First-principles data

gas-phase Rh(1,5-cod)Cp + PH3 ⟶ Rh(PH2)(1,5-cod) + CpH, cod: 1,5-cyclooctadiene; ωB97X-D3(BJ); Rh-P distance (new bond in the first product) 2.28 Å; Rh-P Mayer bond order (new bond in the first product) 1.05; Hirshfeld charge on the Rh in the first product 0.28 e; H-C distance (new bond in the second product) 1.11 Å; H-C Mayer bond order (new bond in the second product) 0.92
dissociation of adsorbed CH3CH2OH to adsorbed CH2CH2OH and H on Ru(0001) with 2.5 preadsorbed acetylacetonate ligands per nm², 1.59 nm² cell, acac: acetylacetonate; optB88-vdW//rev-vdW-DF2 (remark: the same calculation in rev-vdW-DF2 missed its lab check on clean surfaces' barriers); activation barrier from the adsorbed reactant 0.83 eV; reverse activation barrier from the separately adsorbed products 0.60 eV
monoclinic HfO2 (P21/c), complex formed by aluminum at the hafnium position and a copper interstitial defect, charge -1, spin 1/2, about C1 symmetry, nucleus: Al with 5 O at 1.84 to 2.00 Å and 1 Cu at 2.53 Å, part of the defect, 2.53 Å from the atom with the most spin; DD-PBE0 on HSE06 geometries (remark: this charge is never the stable one; the isotropic part lacks core polarization); isotropic ²⁷Al hyperfine coupling a -1.23 MHz; axial ²⁷Al hyperfine coupling b (A∥ = a + 2b) 0.23 MHz
glassy GeSe2, one CO2 molecule; r2SCAN+rVV10 (remark: not checked against measurements; a learned potential made the glass; in some cells counted from a lower form of the glass, or the top is approximate, as no saddle converged); barrier to permeation (highest point of the easiest path through the glass, relative to the free gas, median over 5 cells) 0.41 eV; barrier to permeation with zero-point energy (highest point of the easiest path through the glass, relative to the free gas, median over 5 cells) 0.44 eV; barrier to diffusion (highest point of the easiest path through the glass, relative to the lowest site, median over 5 cells) 0.83 eV; barrier to diffusion with zero-point energy (highest point of the easiest path through the glass, relative to the lowest site, median over 5 cells) 0.84 eV
zinc-blende GaAs (F-43m), complex formed by a gallium antisite on the arsenic site and magnesium at the gallium position, most stable geometry for each charge state; DD-r2SCAN; lowest principal value of the elastic dipole (positive if it expands the crystal) (charge +3, Fermi level at the valence band top) 10.4 eV; middle principal value of the elastic dipole (positive if it expands the crystal) (charge +3, Fermi level at the valence band top) 10.7 eV; highest principal value of the elastic dipole (positive if it expands the crystal) (charge +3, Fermi level at the valence band top) 10.7 eV
Si adatom defect on a suspended 1T-PtSe2 monolayer; HSE06 (remark: depends on the cell's size; the same atoms are lower as another defect; a hybrid suits the metal reservoir poorly; not checked against measurements); formation energy when neutral (from diamond-structure Si) 1.17 eV
SiO2/Si(110), Si atom (bonded to 3 Si at 2.35 to 2.42 Å; 2.1 Å from the defect's centre; 8.8 Å into the Si from the interface) at a Si vacancy (charge -2; 8.6 Å into the Si from the interface) in a stack; HSE06 ΔSCF (remark: atoms' shifts narrowly missed their lab check; one small model of the interface; the frozen core made Si's shifts 12% too large in test molecules); core-level Si 2p binding-energy shift (relative to the mean line inside the Si without the defect) -0.96 eV
zinc-blende SiC (3C, F-43m) with 6.25% O substitution on the Si sublattice (3.0×10²¹ dopants/cm³), periodic doping, neutral dopants in a C2v configuration, cell held at the pristine r2SCAN size and shape, no spin-orbit interaction; HSE06 on r2SCAN geometries (remark: not checked against measurements); share of the conduction band edge on O 2.2 %; spin splitting of the conduction band edge (minority minus majority) -0.027 eV
Rh1 Si1 (Pnma), free-standing 1.28 nm thick (001) film, [100] transport at 300 K, 16 atomic layers, two Si-terminated surfaces with an as-cut outer Si–Rh interlayer distance of 0.93 Å; PBEsol on rescaled r2SCAN geometries (remark: not checked against measurements); ballistic conductance per width 3.02 G₀/nm; ballistic conductance per cross-sectional area 0.184 ×10¹⁵ S/m²; ratio to the bulk's ballistic conductance per area 1.54; ratio to the bulk's conductivity (at the same constant relaxation time) 1.70
TiCpCl3 adsorbed on Si-terminated C54-TiSi2(111) precovered with 17.6 Ti per nm², 1.36 nm² cell; rev-vdW-DF2 (remark: this method missed its lab check on clean surfaces; the program warned about an electronic state; an adsorbed state may be short-lived; it may split as it lands); adsorption energy (negative if bound) -4.59 eV
ordered Hf0.5Zr0.5O2 (Pc), complex formed by aluminum at the zirconium position and tantalum at the hafnium position, polar orthorhombic phase, Hf and Zr in alternate (001) planes, charge +1, spin 1/2, about C1 symmetry, nucleus: O with 1 Ta at 2.04 Å and 2 Zr at 2.04 to 2.33 Å, 2.67 Å from the atom with the most spin; r2SCAN on HSE06 geometries (remark: a lower, rearranged state exists; in a test radical the isotropic part was over 25% off the all-electron value); isotropic ¹⁷O hyperfine coupling a -12.2 MHz; axial ¹⁷O hyperfine coupling b (A∥ = a + 2b) -10.8 MHz
RhAl (Pm-3m), in shear on (110) along [001], other stresses relaxed; r²SCAN (remark: past the first instability in r2SCAN); strain normal to the plane (at 21% shear strain) 4.9 %; strain normal to the plane (at 24.5% shear strain) 6.1 %; strain normal to the plane (at 28% shear strain) 7.4 %; strain normal to the plane (at 31.5% shear strain) 8.7 %; strain normal to the plane (at 35% shear strain) 10.0 %